1. CsPO2 (space group P3_121): r²SCAN volume 23.2 Å^3/atom
2. Ta-Rh-Co-Pt compound TaRhCoPt (space group Pmmm), ε_[001] = +1%, uniaxial: DFT-LDA volume 13.5 Å^3/atom
3. ordered AlTa0.5Nb0.5O4 (space group P-1): GGA-PBEsol volume 10.0 Å^3/atom
4. Zr2GeC MAX phase: SG4 volume 16.1 Å^3/atom
5. Hg5SnSTeSe4 (space group Cm): GGA-PBEsol volume 23.7 Å^3/atom
6. Co-Pt-Ni compound CoPt2Ni3 (space group Pmmm), P = 4 GPa: PET-OMat-S (machine-learned potential) volume 12.3 Å^3/atom
7. InHF2 (space group P6_3/mmc): Hartree-Fock volume 22.3 Å^3/atom
8. SrNbAsO2 (space group P4/mmm): DFT-LDA volume 16.7 Å^3/atom
9. Pd-Ag-Cu-Au compound Pd3AgCu2Au2 (space group R3m): SevenNet-0 (machine-learned potential) volume 15.6 Å^3/atom
10. CoGa2 (space group Fddd): MACE-MPA-0 (machine-learned potential) volume 14.1 Å^3/atom
11. Ru-Pt compound RuPt3 (space group P4/nmm), P = 10 GPa: r²SCAN volume 14.4 Å^3/atom
12. Ta-Rh compound TaRh (space group P4/mmm): PET-OMat-S (machine-learned potential) volume 15.9 Å^3/atom
13. Y-Hf-Al compound YHf2Al4 (space group I4/mmm): r²SCAN volume 20.1 Å^3/atom
14. lanthanum gold aluminum oxide (LaAu2AlO4) (space group C2/m): optPBE-vdW volume 15.4 Å^3/atom
15. ordered SnTe0.125Se0.875 (space group Cm): rev-vdW-DF2 volume 28.0 Å^3/atom
16. Cu-Sn compound Cu8Sn (space group I4/mmm): TM volume 12.3 Å^3/atom